Computed values

Crystal	Symmetry	Case	Theory	Remark	Result
CoGa3	P42/mnm	at 600 K	r²SCAN	metallic, and in good metals electrons carry most of the heat; by r2SCAN, their part is 10 W/(m K) at 300 K; the lattice part leaves out scattering by electrons, so may be too high	κL 1.2 W/(m·K); lattice thermal conductivity without isotope scattering 1.2 W/(m·K); κL at 100 nm grain size 1.1 W/(m·K); lattice thermal diffusivity αL 0.43 mm²/s; constant-volume heat capacity 2.67 MJ/(m³ K); heat-capacity-weighted anharmonic phonon linewidth as a percentage of frequency 7.4
hexagonal ScZn2	P63/mmc, hexagonal	-	r²SCAN	-	vibrational contribution to the free energy at 50 K 28 meV atom⁻¹; vibrational contribution to the free energy at 100 K 24 meV atom⁻¹; vibrational contribution to the free energy at 200 K 5 meV atom⁻¹; vibrational contribution to the free energy at 298 K -26 meV atom⁻¹; vibrational contribution to the free energy at 600 K -163 meV atom⁻¹; vibrational contribution to the free energy at 1000 K -405 meV atom⁻¹
monoclinic Al10Si2O19	Pm, monoclinic	-	r²SCAN	signs depend on the cell's orientation	d11 -0.1 pC/N; d12 -0.1 pC/N; d13 0.4 pC/N; d15 -0.4 pC/N; d24 2.5 pC/N; d26 -1.2 pC/N
Sr2Ag2ZrS5	C2/m	electrons	r²SCAN with spin–orbit coupling	The undoped crystal's own electrons and holes change the coefficient by 10 μV/K or more up to 10¹⁸ per cm³ at 600 K and up to 10¹⁹ at 900 K, and the second set's often at heavier doping and lower temperature too. Those values hang on the gap, and on giving electrons and holes the same relaxation time. r2SCAN usually makes a gap too narrow. HSE06 gives these bands a gap of 1.16 eV	S at carrier concentration 1e+18 cm⁻³ and T = 300 K -479 μV K⁻¹; S at carrier concentration 1e+19 cm⁻³ and T = 300 K -286 μV K⁻¹; S at carrier concentration 1e+20 cm⁻³ and T = 300 K -120 μV K⁻¹; S at carrier concentration 1e+21 cm⁻³ and T = 300 K -25 μV K⁻¹